Simulation summary

| compound | symmetry | system | theory | defect formation energy [eV] |
|---|---|---|---|---|
| Sr3RhIn3Sn2 | P31m | neutral Sr vacancy, 27-atom cell, from the pure elements | PBEsol | 3.0 |